DFT results

DFT (PBEsol) predicts that trigonal Cs2LiRhF6 [P-3m1, trigonal] has a volume of 17 Å³/atom.

PET-OMAD-S (machine-learned potential) predicts that tetragonal cadmium diarsenide (CdAs2) [I4_122, tetragonal] (+1.6% [001] uniaxial strain) has a volume of 25 Å³/atom.